gaseous [PbBr2]2 was studied in PBE0-D3(BJ), where its minimum Pb-Br distance from the central atom to a ligand equals 2.619 Å, its largest Pb-Br separation between central Pb and a ligand Br equals 2.873 Å, its intrinsic atomic orbital partial charge on the central lead equals 0.69 e, its q(Pb) of the central atom from Bader analysis equals 1.12 e and its internuclear distance between the central atoms equals 3.782 Å.